Computed values

At the r2SCAN+U+rVV10 level, cesium nickel chloride (Cs$_3$NiCl$_5$) (space group C2/m, monoclinic) shows a hydrostatic pressure coefficient of the energy gap of -68.3 meV/GPa, a theoretical dE_g/d ln V of 1.11 eV, a theoretical direct band gap deformation potential ∂E$_g$,dir/∂ln V of 1.13 eV, a slope of ln(magnetic moment) vs. ln(volume) of -0.01 and a bulk modulus (K) of 16.2 GPa.